With HSE06, we obtain for Zr_Ta in Mo3Nb2Ta [Cmm2, no. 35] (1 in 4) (remark: doubtful: it includes the strain energy of another functional's geometry) a substitution energy of 0.86 eV.